First-principles data

Formula; Symmetry; System; Theory; Remark; Result
Ga2IrO6; P42/mnm; -; DFT-HSE06; -; calculated min. direct gap 1.28 eV
SrCa2H6; Pnma; -; DFT-r2SCAN; the crystal is unstable; H2 release energy 1.90 eV per molecule
CaMgRe2O6; No. 26; -; DFT-HSE06; -; total magnetic moment per atom 0.00 Bohr magnetons per atom
Na4Fe3OsO12; No. 2; -; r2SCAN+U; -; "shear modulus G 63 GPa; Young's modulus of elasticity 162 GPa"
Mg4NiMn3O8; No. 21; -; DFT-HSE06; -; total magnetic moment per atom 0.00 Bohr magnetons per atom
GeAs2S5; No. 14; -; r2SCAN+rVV10; -; "crystal density 3.21 g/cm3; energy relative to competing phases 23 meV/atom; cohesive energy per atom 3.43 eV per atom"
Be4SiN4; Pmm2; (010) surface; DFT-r2SCAN; -; specific surface energy 1.40 J/m^2
TiGe3N5; No. 11; -; DFT-r2SCAN; -; formation energy -0.46 eV per atom
Cs8AuTl3In5Ga3; No. 161; -; r2SCAN+rVV10; -; "crystal density 5.42 g/cm3; energy relative to competing phases 21 meV/atom; cohesive energy per atom 2.24 eV per atom"
V3Fe5Zn2; No. 166; -; DFT-r2SCAN; -; total magnetic moment per atom 0.79 Bohr magnetons per atom
α-GeSe; Pnma; -; optB86b-vdW; -; calculated energy gap of a single layer in vacuum 1.10 eV
Cs9Au7Sn2; No. 111; -; DFT-r2SCAN; -; "crystal density 5.84 g/cm3; energy relative to competing phases 87 meV/atom; cohesive energy per atom 2.31 eV per atom"
Ta30Ir7Cu3; Pmmm; compare: mixture; RPBE against the same mixture relaxed again; -; RPBE formation energy with respect to the mixture of competing phases 37 meV/atom
CuMgCdInSe4; Pc; (110) surface; r2SCAN+rVV10; -; specific surface energy 0.49 J/m^2
PbMnZrO5; R-3; -; r2SCAN+U+rVV10; -; calculated energy band gap 1.34 eV
La2VO5; P21; -; r2SCAN+U; -; calculated min. direct gap 1.17 eV